compound	space group	theory	result
Mg2CuSn	No. 11	r2SCAN	single-crystal elastic constant C46 8.5 GPa
FrMnF4·2H2O	No. 15	r2SCAN+U	net spin moment 0.33 μB/atom